DFT results

Within r²SCAN, Ni4Pt in Imma, no. 74 is found to have a site moments (Pt) of 0.34 μB.
LiInPaCl6 in P-31c, no. 163 was studied in r2SCAN+rVV10, where its site moments (Pa) equals 0.93 μB.
Within r²SCAN, Zr2Ta3Fe in P63/mmc, no. 194 is found to have a site moments (Zr) of -0.14 μB, a site moments (Ta) of -0.14 μB and a site moments (Fe) of 1.56 μB.
Within r²SCAN, LaAgAs in P63/mmc, no. 194 is found to have a site moments (La) of 0.12 μB.
Pd2VSe6 in C2/m, no. 12 was studied in r2SCAN+rVV10, where its site moments (Pd) equals 0.04 μB and its site moments (V) equals 1.55 μB.
Li3Mn(PO4)2 in C2/c, no. 15 was studied in r2SCAN+U, where its site moments (Mn) equals 3.28 μB.
Rb2PbPuBr8 in P2/m, no. 10 was studied in r2SCAN+rVV10, where its site moments (Pu) equals 4.04 μB.
Within r²SCAN, Co6Pt12Cu in R-3 is found to have a site moments (Co) of 2.22 μB.
Within r²SCAN, Pu2RuAg in P4/mmm, no. 123 is found to have a site moments (Pu) of 4.98 μB, a site moments (Ru) of -0.62 μB and a site moments (Ag) of 0.09 μB.
V12W3Mo in P4/mmm was studied in r²SCAN, where its site moments (Mo) equals -0.04 μB.
Na2AgCuCl5 in Cmc21, no. 36 was studied in r2SCAN+U, where its site moments (Ag) equals 0.18 μB and its site moments (Cu) equals 0.39 μB.
Within r²SCAN, TaCo3 in I4/mmm, no. 139 is found to have a site moments (Ta) of -0.24 μB.
CoNiZnSn in F-43m was studied in r²SCAN, where its site moments (Co) equals 1.33 μB and its site moments (Ni) equals 0.28 μB.
Within r2SCAN+rVV10, BaYbPBr in R3m, no. 160 is found to have a site moments (Yb) of 0.09 μB.
Within r²SCAN, SrAu3Sc4O12 in Im-3 is found to have a site moments (Au) of 0.09 μB and a site moments (O) of 0.05 μB.
Na2CaNpCl8 in P2/m, no. 10 was studied in r2SCAN+rVV10, where its site moments (Np) equals 2.86 μB.
Gd3BiRh4O14 in R-3m was studied in r²SCAN, where its site moments (Gd) equals 6.83 μB.
Ag2Ta2O7 in Fd-3m, no. 227 was studied in r²SCAN, where its site moments (Ag) equals 0.41 μB.
Within r²SCAN, Sr2CdPtO6 in P21/c, no. 14 is found to have a site moments (Pt) of 0.60 μB.
Within r²SCAN, Ca2AgF6 in P-1, no. 2 is found to have a site moments (Ag) of 0.59 μB.
Within r²SCAN, Fe2PdPt9 in P4/mmm, no. 123 is found to have a site moments (Fe) of 3.54 μB and a site moments (Pd) of 0.09 μB.
Within r²SCAN, Fe3Ni3Pd2 in Pmmm, no. 47 is found to have a site moments (Pd) of 0.34 μB.
Ti4Fe3Rh in P4/mmm, no. 123 was studied in r²SCAN, where its site moments (Rh) equals 0.11 μB.
Within r²SCAN, VMnPd14 in P4/mmm, no. 123 is found to have a site moments (V) of -1.65 μB and a site moments (Mn) of 4.14 μB.